Computed values

| compound | functional | minimum adsorbate–surface O–W distance [angstrom] | minimum adsorbate–surface C–W distance [angstrom] | r(O–C) within the adsorbate [angstrom] | longest C–C bond in the adsorbed species [angstrom] |
|---|---|---|---|---|---|
| cyclo-CCCH2CH2CH(O)CH adsorbed on W(110) | rev-vdW-DF2 | 2.12 | 2.12 | 1.47 | 1.56 |